Relaxed structures from a DFT study of V on Al's site at the threading screw (c-type) dislocation in AlN (P63mc)

They can include metastable forms and reference structures, such as a clean host or a free molecule. Learned potentials proposed many of the starting structures, and made any amorphous part.

The defect in the dipole's cell (Al335N336V, net moment 2 μB), relaxed in r2SCAN:
672
Lattice="17.0646 -18.8737 2.4891 20.2065 18.8737 -2.4891 0 0 9.9566" pbc="T T T"
N 26.645 11.683 -1.418
N 17.38 11.668 -1.333
N 15.844 14.324 -1.325
N 20.46 11.692 -1.208
N 23.553 11.695 -1.237
N 18.91 14.405 -1.109
N 22.007 14.404 -1.055
Al 14.231 9.884 -1.022
Al 26.672 9.882 -0.872
Al 15.801 7.219 -0.822
Al 17.353 9.88 -0.766
Al 15.798 12.537 -0.831
N 20.448 17.11 -0.808
Al 25.113 7.196 -0.74
Al 20.453 9.888 -0.653
Al 23.56 9.891 -0.689
Al 25.119 12.58 -0.677
Al 17.347 4.502 -0.552
Al 18.901 7.188 -0.644
Al 22.006 7.192 -0.616
Al 18.899 12.585 -0.628
Al 22.007 12.586 -0.577
Al 20.452 4.496 -0.459
Al 23.565 4.497 -0.508
Al 17.337 15.277 -0.531
Al 20.451 15.279 -0.399
Al 18.902 1.808 -0.224
Al 22.011 1.806 -0.211
N 4.913 4.508 -0.112
N 31.137 1.822 -0.025
Al 23.52 -0.885 0.13
Al 1.797 0.886 0.079
Al 4.896 0.884 0.084
Al 35.95 0.883 0.117
N 7.98 4.615 0.094
Al 14.12 -0.923 0.201
Al 7.938 0.928 0.247
Al 32.753 0.908 0.226
N 9.334 2.075 0.171
N 32.819 4.506 0.194
Al 26.562 -0.937 0.326
N 9.598 7.207 0.403
Al 15.77 -3.58 0.497
Al 25.077 -3.597 0.541
Al 6.453 3.597 0.477
N 11.156 9.892 0.547
N 11.068 -4.501 0.6
N 11.159 4.503 0.588
N 29.774 -4.511 0.681
Al 29.674 -1.452 0.658
Al 11.063 1.499 0.672
N 29.693 4.499 0.68
Al 12.668 -3.529 0.825
Al 7.979 6.349 0.807
N 12.709 7.202 0.761
Al 26.603 -6.344 0.902
Al 31.3 3.521 0.879
Al 9.447 3.772 0.881
N 28.186 7.193 0.885
N 14.259 9.895 0.88
Al 28.077 -3.753 0.974
N 31.481 -1.949 1.05
N 12.873 1.959 1.039
N 26.633 9.878 1.028
N 7.979 -4.486 1.054
N 26.605 4.505 1.14
N 14.281 4.551 1.099
N 15.817 7.207 1.079
N 17.364 9.893 1.133
N 15.812 12.588 1.064
Al 11.133 -6.285 1.179
N 9.562 -1.737 1.22
Al 11.117 6.303 1.168
N 25.077 7.195 1.156
N 20.451 9.895 1.247
N 23.54 9.899 1.211
N 25.092 12.597 1.225
Al 9.574 -8.99 1.319
Al 29.74 -6.303 1.273
N 4.902 -4.475 1.343
N 28.121 1.796 1.345
N 17.346 4.471 1.348
Al 29.78 6.282 1.28
N 18.902 7.179 1.256
N 21.993 7.185 1.285
Al 12.673 8.996 1.32
N 18.907 12.606 1.272
N 21.998 12.603 1.323
N 20.441 4.472 1.442
N 23.537 4.479 1.394
N 17.358 15.315 1.364
Al 9.566 -3.618 1.51
N 6.429 -1.774 1.524
Al 28.223 8.984 1.469
Al 14.225 11.684 1.474
N 20.453 15.305 1.499
Al 8.018 -6.3 1.551
Al 31.327 -3.661 1.596
N 34.394 -1.742 1.609
N 15.769 1.746 1.583
N 25.055 1.778 1.592
Al 12.703 3.679 1.56
Al 28.19 3.668 1.626
Al 14.236 6.342 1.577
Al 26.654 6.314 1.649
Al 15.788 9.003 1.622
N 3.349 -1.768 1.662
N 18.88 1.767 1.677
N 21.982 1.77 1.691
Al 25.103 8.99 1.722
Al 17.345 11.681 1.745
Al 26.653 11.653 1.665
Al 15.787 14.368 1.726
Al 17.334 6.294 1.816
Al 18.895 8.985 1.801
Al 22 8.991 1.837
Al 23.554 11.686 1.841
Al 6.468 -3.609 1.913
Al 15.772 3.604 1.918
Al 20.444 6.291 1.918
Al 23.55 6.297 1.87
Al 20.447 11.687 1.869
N 17.304 -0.932 1.996
N 20.425 -0.925 1.991
N 23.527 -0.93 2.035
N 1.796 0.927 1.979
N 4.9 0.931 1.99
N 35.946 0.935 2.011
Al 25.099 3.614 1.981
Al 18.888 14.384 1.968
Al 22.001 14.381 2.022
Al 3.357 -3.599 2.07
N 14.096 -0.977 2.122
N 7.944 0.941 2.112
N 32.739 0.989 2.147
Al 18.883 3.599 2.081
Al 21.992 3.6 2.1
Al 7.882 -0.886 2.221
N 26.572 -0.933 2.189
Al 32.757 -0.939 2.209
Al 10.671 -0.718 2.201
Al 29.343 0.779 2.189
Al 14.136 0.945 2.19
N 18.866 -14.374 2.324
N 18.873 -3.612 2.265
N 21.988 -3.613 2.288
Al 4.891 -0.91 2.33
Al 17.316 0.908 2.341
Al 26.515 0.894 2.303
Al 20.442 17.072 2.265
N 15.74 -14.373 2.412
N 20.431 -6.295 2.444
N 15.754 -3.619 2.392
N 25.1 -3.619 2.445
Al 1.796 -0.907 2.366
N 29.56 -0.936 2.395
Al 35.949 -0.906 2.356
Al 20.429 0.909 2.378
Al 23.521 0.911 2.377
N 10.973 0.998 2.433
N 6.472 3.622 2.383
N 17.314 -11.687 2.508
N 20.426 -11.678 2.482
N 18.874 -8.989 2.519
N 17.319 -6.3 2.493
N 23.547 -6.301 2.545
N 23.523 -11.645 2.605
N 15.766 -9.001 2.63
N 21.982 -8.977 2.555
N 14.197 -11.677 2.685
N 25.102 -8.992 2.74
N 14.209 -6.339 2.691
N 12.639 -3.681 2.73
Al 15.743 -1.769 2.731
Al 18.87 -1.782 2.672
Al 21.977 -1.783 2.694
Al 3.35 1.783 2.667
N 9.552 3.697 2.74
N 8.024 6.327 2.707
Al 20.419 -15.294 2.848
N 26.653 -6.314 2.802
N 28.188 -3.658 2.845
Al 25.064 -1.786 2.826
Al 6.433 1.786 2.77
Al 34.393 1.772 2.758
N 31.288 3.7 2.775
Al 17.313 -15.294 2.863
N 12.642 -8.992 2.883
Al 20.43 -4.478 2.92
Al 14.204 -15.295 3.025
Al 18.875 -12.597 3.027
N 11.073 -11.678 2.991
Al 17.329 -4.48 2.97
Al 23.532 -4.483 3.012
Al 9.491 1.851 3.043
Al 4.906 4.486 2.963
Al 15.772 -12.596 3.126
Al 21.97 -12.586 3.077
Al 17.333 -9.899 3.142
Al 20.427 -9.887 3.107
Al 18.882 -7.185 3.073
Al 21.977 -7.177 3.103
N 11.085 -6.302 3.079
Al 28.174 -1.806 3.133
N 11.159 6.278 3.069
Al 23.515 -9.869 3.226
N 9.534 -8.988 3.217
Al 15.791 -7.205 3.193
N 29.781 -6.278 3.174
Al 14.244 -4.538 3.177
Al 7.976 4.524 3.226
Al 32.893 4.541 3.238
N 29.737 6.306 3.182
N 12.71 8.972 3.22
Al 14.229 -9.892 3.321
Al 25.074 -7.193 3.287
Al 26.609 -4.507 3.304
Al 12.728 -1.958 3.317
Al 31.402 1.971 3.337
Al 12.668 -12.588 3.369
N 9.424 -3.724 3.379
N 28.192 8.992 3.369
N 14.268 11.669 3.371
Al 26.634 -9.876 3.478
Al 12.68 -7.202 3.476
N 7.957 -6.329 3.451
N 31.326 -3.537 3.506
N 12.671 3.523 3.457
N 28.073 3.749 3.485
N 14.25 6.271 3.471
N 26.605 6.34 3.549
Al 9.565 7.193 3.474
N 15.811 8.973 3.52
Al 11.123 -9.896 3.621
Al 28.188 -7.185 3.59
N 25.08 9 3.622
Al 11.124 9.888 3.627
N 17.377 11.669 3.64
N 26.636 11.672 3.566
N 15.857 14.354 3.61
Al 11.102 -4.513 3.666
Al 11.074 4.496 3.686
N 17.35 6.266 3.715
N 18.91 8.971 3.7
N 21.998 8.985 3.738
N 23.549 11.701 3.742
Al 9.568 -7.208 3.836
Al 29.719 -4.49 3.764
N 6.429 -3.576 3.822
N 10.964 -1.374 3.798
N 29.629 1.408 3.801
N 15.788 3.561 3.809
Al 29.761 4.517 3.756
N 20.447 6.271 3.817
N 23.535 6.281 3.772
N 20.458 11.691 3.77
N 25.074 3.583 3.889
Al 12.663 7.189 3.851
N 18.914 14.399 3.871
N 22.01 14.406 3.924
N 3.34 -3.571 3.97
N 18.888 3.571 3.979
N 21.985 3.572 4
Al 28.219 7.206 3.954
Al 14.228 9.879 3.959
N 7.904 -0.868 4.068
N 32.807 -0.847 4.133
N 14.128 0.865 4.105
Al 26.663 9.879 4.111
Al 15.802 12.554 4.132
Al 7.967 -4.594 4.17
Al 9.287 -2.055 4.204
N 4.88 -0.876 4.23
N 17.312 0.875 4.234
N 26.558 0.882 4.153
Al 14.199 4.486 4.152
Al 15.778 7.188 4.156
Al 25.088 7.224 4.242
Al 17.344 9.875 4.209
N 20.465 17.109 4.167
N 1.794 -0.877 4.265
N 35.959 -0.869 4.25
N 20.43 0.879 4.277
N 23.525 0.879 4.277
Al 12.462 1.765 4.262
Al 27.953 2.058 4.274
Al 26.607 4.602 4.258
Al 18.887 7.184 4.332
Al 20.447 9.888 4.324
Al 23.551 9.9 4.29
Al 25.117 12.584 4.302
Al 4.9 -4.501 4.421
Al 31.27 -1.85 4.386
Al 17.316 4.491 4.423
Al 21.994 7.195 4.364
Al 18.899 12.581 4.35
Al 22.005 12.589 4.402
Al 17.348 15.273 4.45
Al 20.435 4.496 4.519
Al 23.539 4.505 4.472
N 15.81 -1.824 4.627
N 18.899 -1.811 4.571
N 22.016 -1.81 4.595
Al 34.374 -1.796 4.647
N 3.383 1.811 4.567
Al 15.71 1.801 4.603
Al 20.457 15.279 4.577
N 20.425 -15.261 4.749
Al 3.345 -1.806 4.746
Al 6.431 -1.808 4.661
N 25.162 -1.81 4.727
N 6.519 1.809 4.672
Al 18.865 1.805 4.747
Al 25.071 1.815 4.722
N 34.472 1.837 4.65
N 17.311 -15.258 4.763
N 20.448 -4.497 4.821
Al 21.98 1.807 4.774
N 14.192 -15.248 4.919
N 18.878 -12.576 4.927
N 17.336 -4.506 4.869
N 23.573 -4.498 4.916
N 9.7 1.855 4.901
N 4.94 4.499 4.866
N 15.762 -12.571 5.026
N 21.987 -12.569 4.978
N 17.331 -9.894 5.041
N 20.438 -9.882 5.008
N 18.888 -7.193 4.973
N 21.999 -7.185 5.005
N 28.403 -1.806 5.042
N 23.545 -9.873 5.125
N 15.791 -7.226 5.092
N 14.269 -4.614 5.073
N 12.915 -2.074 5.15
Al 17.352 -0.883 5.068
Al 20.45 -0.885 5.068
Al 23.568 -0.882 5.115
Al 1.824 0.887 5.057
Al 4.935 0.881 5.073
Al 36.006 0.888 5.087
N 8.058 4.514 5.116
N 32.917 4.629 5.136
Al 17.309 -17.089 5.165
N 14.212 -9.874 5.219
N 25.114 -7.198 5.184
N 26.694 -4.508 5.195
Al 14.309 -0.927 5.227
Al 26.755 -0.908 5.25
Al 8.129 0.922 5.177
N 31.605 2.11 5.153
N 12.653 -12.531 5.26
Al 18.894 -3.578 5.344
Al 32.98 0.95 5.27
Al 18.873 -14.394 5.401
N 26.669 -9.888 5.376
N 12.651 -7.204 5.378
Al 21.999 -3.579 5.366
N 9.611 7.192 5.371
Al 15.771 -14.393 5.49
N 11.092 -9.884 5.521
N 28.236 -7.202 5.489
Al 20.438 -6.276 5.523
Al 15.796 -3.596 5.458
Al 25.107 -3.578 5.538
Al 6.478 3.58 5.472
N 11.157 9.878 5.526
Al 17.333 -11.696 5.586
Al 20.427 -11.687 5.559
Al 18.885 -8.985 5.596
Al 21.979 -8.975 5.636
Al 17.343 -6.286 5.568
Al 23.541 -6.278 5.626
N 11.09 -4.501 5.565
Al 29.906 1.487 5.623
N 11.18 4.499 5.58
Al 23.514 -11.669 5.692
Al 15.798 -9.002 5.709
N 9.539 -7.198 5.737
N 29.821 -4.513 5.657
Al 11.185 -1.499 5.65
N 29.748 4.512 5.654
N 12.706 7.187 5.748
Al 14.237 -11.672 5.758
Al 25.083 -8.985 5.817
Al 14.27 -6.348 5.784
Al 9.58 3.527 5.803
Al 8.018 6.293 5.778
Al 26.644 -6.291 5.873
Al 12.801 -3.77 5.859
Al 28.22 -3.547 5.889
Al 31.46 3.77 5.926
N 28.19 7.208 5.856
N 14.262 9.876 5.857
Al 12.681 -8.993 5.961
N 9.375 -1.959 6.016
N 14.269 4.483 6.035
N 26.645 9.901 6.01
N 15.847 12.537 6.032
Al 11.127 -11.676 6.077
Al 11.131 -6.301 6.144
N 7.966 -4.55 6.074
N 28.094 1.943 6.096
N 15.812 7.183 6.051
N 25.081 7.21 6.142
N 17.371 9.87 6.108
N 12.686 1.735 6.201
N 26.62 4.548 6.16
Al 11.115 6.282 6.158
Al 29.784 6.304 6.249
N 18.905 7.174 6.233
N 20.456 9.891 6.226
N 23.545 9.905 6.191
N 25.105 12.608 6.201
Al 9.576 -8.99 6.295
Al 29.741 -6.293 6.263
N 4.901 -4.468 6.322
N 31.412 -1.828 6.263
N 17.347 4.473 6.326
N 21.997 7.184 6.265
Al 12.675 8.983 6.298
N 18.918 12.596 6.252
N 22.007 12.605 6.302
N 20.449 4.47 6.42
N 23.547 4.474 6.373
Al 28.23 8.997 6.447
Al 14.239 11.665 6.441
N 17.378 15.298 6.358
Al 9.544 -3.679 6.536
N 34.443 -1.764 6.547
N 15.819 1.773 6.507
Al 12.682 3.616 6.49
Al 14.231 6.297 6.531
N 20.469 15.305 6.477
Al 8.012 -6.339 6.553
Al 31.339 -3.676 6.577
N 3.366 -1.764 6.647
N 6.478 -1.745 6.557
N 18.9 1.769 6.648
N 25.13 1.755 6.618
Al 28.206 3.669 6.606
Al 26.662 6.341 6.646
Al 15.789 8.984 6.595
Al 26.677 11.688 6.643
N 22.008 1.768 6.675
Al 25.11 9.005 6.703
Al 17.364 11.652 6.723
Al 15.843 14.285 6.731
Al 17.338 6.292 6.794
Al 23.558 6.297 6.847
Al 18.902 8.976 6.779
Al 22.006 8.99 6.815
Al 20.458 11.683 6.848
Al 23.566 11.693 6.819
Al 6.475 -3.603 6.892
V 29.805 -0.922 6.875
Al 15.779 3.608 6.895
Al 20.449 6.289 6.896
Al 18.91 14.376 6.947
N 17.349 -0.93 6.974
N 20.452 -0.924 6.969
N 23.569 -0.93 7.009
N 1.826 0.928 6.958
N 4.945 0.933 6.968
N 36 0.936 6.991
Al 25.118 3.609 6.96
Al 22.017 14.382 7
N 17.339 -17.057 7.063
Al 3.362 -3.596 7.053
N 14.304 -0.942 7.093
N 8.152 0.978 7.097
N 32.973 0.952 7.121
Al 18.891 3.6 7.056
Al 22.003 3.599 7.081
N 18.889 -3.611 7.245
N 26.745 -0.962 7.156
Al 8.11 -0.944 7.165
Al 32.929 -0.883 7.22
Al 11.576 0.716 7.181
Al 14.366 0.885 7.202
Al 26.764 0.951 7.233
Al 20.468 17.071 7.247
N 18.885 -14.373 7.302
N 22.002 -3.613 7.265
Al 1.813 -0.906 7.345
Al 4.93 -0.907 7.313
Al 35.978 -0.905 7.334
N 30.093 0.791 7.278
Al 17.356 0.91 7.315
N 15.774 -14.359 7.389
N 20.439 -6.297 7.423
N 15.777 -3.621 7.364
N 25.118 -3.618 7.432
N 11.275 -1 7.412
Al 20.452 0.909 7.355
Al 23.57 0.91 7.354
N 6.494 3.618 7.367
N 17.328 -11.681 7.486
N 20.439 -11.682 7.461
N 18.882 -8.989 7.497
N 21.991 -8.986 7.535
N 17.33 -6.301 7.469
N 23.553 -6.301 7.525
N 23.548 -11.677 7.588
N 15.778 -8.988 7.609
Al 3.378 1.783 7.642
N 14.227 -11.637 7.658
N 25.105 -9.004 7.714
N 14.226 -6.324 7.684
N 12.697 -3.697 7.718
Al 18.897 -1.782 7.653
Al 22.002 -1.782 7.669
Al 6.505 1.769 7.706
N 9.609 3.68 7.708
N 8.037 6.336 7.67
Al 17.335 -15.291 7.843
Al 20.437 -15.295 7.826
N 26.657 -6.344 7.764
N 28.223 -3.711 7.784
Al 15.815 -1.786 7.752
Al 25.12 -1.766 7.766
Al 34.466 1.787 7.782
N 31.329 3.648 7.786
N 12.648 -8.978 7.862
Al 17.343 -4.484 7.945
Al 20.441 -4.48 7.899
Al 4.918 4.479 7.945
Al 14.239 -15.273 7.988
Al 18.885 -12.596 8.006
N 11.091 -11.658 7.98
N 11.09 -6.276 8.045
Al 23.541 -4.48 7.994
Al 12.757 -1.851 8.024
Al 15.786 -12.584 8.101
Al 21.982 -12.596 8.059
Al 17.34 -9.894 8.121
Al 20.433 -9.89 8.086
Al 18.889 -7.186 8.051
Al 21.983 -7.182 8.082
Al 31.392 1.779 8.053
N 11.162 6.298 8.06
Al 23.526 -9.89 8.202
N 9.539 -8.967 8.196
Al 15.803 -7.198 8.181
N 29.782 -6.311 8.163
Al 14.273 -4.522 8.205
Al 26.622 -4.545 8.241
Al 8.004 4.536 8.155
N 29.738 6.268 8.15
N 12.712 8.982 8.198
Al 14.242 -9.868 8.302
Al 25.076 -7.207 8.258
Al 9.52 1.957 8.295
Al 32.907 4.501 8.261
N 28.197 8.978 8.347
N 14.268 11.669 8.342
Al 12.713 -12.522 8.359
Al 12.684 -7.189 8.45
N 7.998 -6.27 8.448
N 31.436 -3.743 8.441
N 9.577 -3.523 8.434
Al 28.127 -1.974 8.353
N 12.824 3.722 8.36
N 14.291 6.326 8.432
Al 26.635 -9.893 8.453
N 28.199 3.518 8.515
N 26.645 6.281 8.541
Al 9.566 7.196 8.457
N 15.822 8.991 8.496
Al 11.127 -9.877 8.602
Al 28.187 -7.202 8.572
Al 11.146 4.51 8.646
N 25.095 8.985 8.601
Al 11.122 9.882 8.605
Al 11.174 -4.495 8.663
Al 29.762 -4.521 8.737
N 29.884 -1.348 8.738
Al 29.813 4.478 8.743
N 17.364 6.276 8.696
N 23.549 6.272 8.746
N 18.917 8.973 8.68
N 22.004 8.982 8.716
Al 9.585 -7.186 8.828
N 6.46 -3.56 8.784
N 11.284 1.372 8.778
N 15.82 3.575 8.805
N 20.457 6.271 8.796
Al 12.68 7.203 8.817
N 25.098 3.566 8.853
Al 28.234 7.188 8.944
N 3.36 -3.57 8.951
N 14.345 0.867 9.05
N 18.909 3.572 8.955
N 22.003 3.572 8.979
Al 8.048 -4.485 9.128
N 8.119 -0.864 9.08
N 32.963 -0.855 9.078
Al 31.551 -2.017 9.172
Al 9.783 -1.765 9.238
N 1.817 -0.877 9.244
N 4.935 -0.874 9.206
N 35.993 -0.873 9.234
N 17.369 0.876 9.215
N 23.564 0.874 9.248
N 26.725 0.862 9.156
Al 12.961 2.053 9.184
Al 26.675 4.503 9.212
Al 14.28 4.592 9.151
N 20.456 0.879 9.254
Al 4.931 -4.489 9.397
Al 28.273 1.841 9.433
N 3.35 1.813 9.541
Al 6.536 -1.8 9.577
N 18.869 -1.809 9.554
N 21.981 -1.813 9.568
N 6.439 1.826 9.602
Al 15.816 1.808 9.644
Al 25.144 1.804 9.645
N 17.326 -15.257 9.744
N 20.439 -15.26 9.726
Al 3.38 -1.803 9.716
N 15.732 -1.809 9.654
N 25.065 -1.826 9.662
Al 34.432 -1.799 9.664
N 34.361 1.813 9.685
N 17.31 -4.499 9.848
N 20.43 -4.498 9.799
N 14.215 -15.248 9.893
N 18.879 -12.574 9.906
N 23.543 -4.509 9.893
N 12.551 -1.857 9.881
N 15.765 -12.567 10.002
N 21.99 -12.576 9.959
N 17.323 -9.885 10.021
N 20.433 -9.883 9.987
N 18.875 -7.19 9.953
N 21.987 -7.19 9.981
Al 20.427 -0.885 10.047
Al 17.338 -17.088 10.148
N 23.537 -9.882 10.099
N 15.765 -7.198 10.078
N 26.611 -4.613 10.14
N 14.19 -4.516 10.095
Al 17.314 -0.881 10.058
N 14.206 -9.876 10.202
N 25.087 -7.23 10.158
N 27.953 -2.081 10.175
N 12.658 -12.559 10.258
N 12.636 -7.197 10.348
Al 18.876 -3.578 10.322
Al 21.979 -3.58 10.344
Al 18.882 -14.392 10.379
N 26.665 -9.89 10.355
Al 15.78 -14.386 10.465
Al 20.428 -11.688 10.538
N 11.089 -9.891 10.5
N 28.221 -7.211 10.475
Al 20.428 -6.277 10.5
Al 17.332 -11.69 10.565
Al 18.88 -8.983 10.575
Al 21.974 -8.978 10.612
Al 17.33 -6.279 10.551
Al 23.528 -6.287 10.6
Al 14.237 -11.677 10.745
Al 23.518 -11.674 10.662
Al 15.786 -8.988 10.69
N 9.542 -7.194 10.724
Al 25.071 -9.002 10.795
Al 14.228 -6.295 10.756
Al 12.676 -8.987 10.94
Al 11.124 -11.689 11.05
N 17.299 -17.061 12.049
